{"formula": "non-crystalline In–Ga–Zn oxide with [In]:[Ga]:[Zn] = 1:1:4", "case": "O atom (neighbours Ga at 1.92 Å (which has 4 O), Zn at 1.94 Å (4 O), Zn at 1.99 Å (4 O), Zn at 2.06 Å (4 O); 2.96 Å from the defect) at interstitial H (charge -1; as H on metal; nearest metals Zn at 1.7 Å, In at 2.0 Å, Zn at 2.4 Å, Zn at 3.1 Å and Ga at 3.3 Å)", "xc": "LAK on r2SCAN geometries", "remark": "such values missed their lab check; a learned potential made the glass; usually not the lowest form at this charge", "NQCC C_Q for ¹⁷O [MHz]": 0.90, "EFG asymmetry parameter η": 0.68}
{"formula": "amorphous In-Zn mixed oxide with a molar In-to-Zn ratio of 2:1", "case": "O atom (bonded to 3 In and 1 Zn; 3.95 Å from the defect) at interstitial H (charge -1; as a hydroxyl; nearest metals In at 2.3 Å, Zn at 2.3 Å, In at 2.4 Å, In at 2.5 Å and In at 2.9 Å)", "xc": "LAK on r2SCAN geometries", "remark": "such values missed their lab check; a learned potential made the glass; it may ionize in a larger cell; metals trap two of the electrons, and in HSE06 such forms are almost never as stable as charge +1; includes a lasting rearrangement of the glass; the sign means little, as η is near 1", "NQCC C_Q for ¹⁷O [MHz]": -0.66}
{"formula": "amorphous In-Zn mixed oxide with a molar In-to-Zn ratio of 1:1", "case": "O atom (bonded to 3 In and 1 Zn at 2.03 to 2.23 Å), melt-quench model no. 3, without defects", "xc": "r2SCAN with semicore states", "remark": "such values missed their lab check; a learned potential made the glass", "NQCC C_Q for ¹⁷O [MHz]": -2.94}
{"formula": "amorphous InGaZnO4 of low density (5.53 g/cm³)", "case": "O atom (bonded to 2 In and 1 Ga at 1.83 to 2.11 Å), defect-free, quenched sample 7", "xc": "LAK on r2SCAN geometries", "remark": "such values missed their lab check; a learned potential made the glass", "NQCC C_Q for ¹⁷O [MHz]": 4.31}
{"formula": "amorphous In-Zn mixed oxide with a molar In-to-Zn ratio of 1:3", "case": "O atom (bonded to 2 In and 2 Zn; 2.53 Å from the defect) at an O vacancy holding one H (charge -1; as H on metal; the missing O was bonded to 3 In and 1 Zn; nearest metals In at 1.7 Å, Zn at 2.0 Å, Zn at 2.2 Å, Zn at 2.7 Å and Zn at 3.0 Å)", "xc": "r2SCAN meta-GGA", "remark": "such values missed their lab check; a learned potential made the glass; it may ionize in a larger cell; metals trap two of the electrons, and in HSE06 such forms are almost never as stable as charge +1", "NQCC C_Q for ¹⁷O [MHz]": -2.81, "EFG asymmetry parameter η": 0.28}
{"formula": "amorphous In-Ga-Zn oxide (In:Ga:Zn = 2:3:1)", "case": "O atom (bonded to 3 Ga at 1.86 to 1.91 Å), defect-free, quenched sample 1", "xc": "r2SCAN with semicore states", "remark": "such values missed their lab check; a learned potential made the glass", "NQCC C_Q for ¹⁷O [MHz]": 5.10}
{"formula": "non-crystalline In–Ga–Zn oxide with [In]:[Ga]:[Zn] = 4:2:3", "case": "O atom (bonded to 2 In, 1 Ga and 1 Zn; to 2 In, 2 Ga and 1 Zn without the defect; 2.46 Å from the defect) at an O vacancy holding one H (charge +1; as H on metal; the missing O was bonded to 2 In and 1 Ga; nearest metals Ga at 1.7 Å, In at 2.2 Å, In at 2.3 Å, Zn at 2.7 Å and Zn at 3.5 Å)", "xc": "r2SCAN meta-GGA", "remark": "such values missed their lab check; a learned potential made the glass", "NQCC C_Q for ¹⁷O [MHz]": 2.50, "EFG asymmetry parameter η": 0.59}
{"formula": "non-crystalline In–Ga–Zn oxide with [In]:[Ga]:[Zn] = 2:2:1", "case": "O atom (bonded to 2 In and 1 Zn; 2.57 Å from the defect) at interstitial H (charge -1; as a hydroxyl; nearest metals Zn at 2.4 Å, Zn at 2.5 Å, In at 2.8 Å, In at 2.9 Å and In at 2.9 Å)", "xc": "r2SCAN meta-GGA", "remark": "such values missed their lab check; a learned potential made the glass; metals trap two of the electrons, and in HSE06 such forms are almost never as stable as charge +1; includes a lasting rearrangement of the glass", "NQCC C_Q for ¹⁷O [MHz]": 5.70, "EFG asymmetry parameter η": 0.44}
{"formula": "non-crystalline In–Ga–Zn oxide with [In]:[Ga]:[Zn] = 3:2:1", "case": "O atom (bonded to 2 In, 1 Ga and 1 Zn; to 2 Ga and 1 Zn without the defect; 3.14 Å from the defect) at an O vacancy (charge +2; the missing O was bonded to 2 In and 2 Ga; nearest metals In at 2.2 Å, Ga at 2.2 Å, Ga at 2.3 Å, In at 2.4 Å and In at 3.0 Å)", "xc": "LAK on r2SCAN geometries", "remark": "such values missed their lab check; a learned potential made the glass; includes a lasting rearrangement of the glass; the sign means little, as η is near 1", "NQCC C_Q for ¹⁷O [MHz]": -2.61}
{"formula": "non-crystalline In–Ga–Zn oxide with [In]:[Ga]:[Zn] = 1:3:6", "case": "O atom (bonded to 1 Ga and 2 Zn; 3.84 Å from the defect) at an O vacancy (charge +2; the missing O was bonded to 1 Ga and 2 Zn; nearest metals Zn at 1.9 Å, Ga at 2.4 Å, Zn at 2.5 Å, Ga at 2.8 Å and Zn at 3.6 Å)", "xc": "LAK on r2SCAN geometries", "remark": "such values missed their lab check; a learned potential made the glass", "NQCC C_Q for ¹⁷O [MHz]": 4.24}
{"formula": "amorphous In-Ga-Zn oxide (In:Ga:Zn = 1:1:2)", "case": "O atom (bonded to 2 Ga and 1 Zn at 1.84 to 1.92 Å), defect-free, quenched sample 2", "xc": "HSE06 on r2SCAN geometries", "remark": "such values missed their lab check; a learned potential made the glass", "NQCC C_Q for ¹⁷O [MHz]": 3.86}
{"formula": "non-crystalline In–Ga–Zn oxide with [In]:[Ga]:[Zn] = 2:1:1", "case": "O atom (neighbours Ga at 1.98 Å (which has 4 O), In at 2.12 Å (5 O), Zn at 2.15 Å (5 O), In at 2.19 Å (6 O); 3.67 Å from the defect) at interstitial H (charge -1; as H on metal; nearest metals Ga at 1.8 Å, In at 2.0 Å, Zn at 2.5 Å, In at 3.1 Å and Ga at 3.2 Å)", "xc": "r2SCAN meta-GGA", "remark": "such values missed their lab check; a learned potential made the glass; usually not the lowest form at this charge; the sign means little, as η is near 1", "NQCC C_Q for ¹⁷O [MHz]": 1.83, "EFG asymmetry parameter η": 0.86}